Calculated properties

According to PBEsol, KV₂O₅ (P2₁/m, monoclinic) has a bulk modulus B of 18 GPa.
At the HSE06 level, Mg₂ZnTe₃ (Pnnm, orthorhombic) shows a calculated VBM–CBM gap of 2.81 eV.
At the HSE06 level, Li₂MgSiTe₃Se (Pna2₁, orthorhombic) shows a calculated lowest direct bandgap of 2.73 eV and a calculated band gap including spin-orbit coupling of 2.49 eV.
According to r²SCAN+rVV10, KBa₇Sb₃Te₃ (R3, rhombohedral) has a modulus of rigidity (G) of 18 GPa and a tensile modulus of 45 GPa.